Formula  Space group  System  Theory  Quadrupole coupling eQVzz/h of ⁶⁷Zn [MHz]  Net spin on the atom (in its Voronoi cell) [electrons]
α-aluminum(III) oxide  R-3c, rhombohedral  Zn-on-Al substitution adjacent to an O monovacancy, charge +2, spin 1/2, about C1 symmetry, nucleus: Zn with 5 O at 1.90 to 2.01 Å, part of the defect, 2.0 Å from the atom with the most spin  PBEsol on HSE06 geometries  10.4  0.131